Simulation summary

Q: What does DFT-r2SCAN give for β-Ti3Au (Pm-3n)?
A: The local spin moment on Ti is 0.28 μ_B.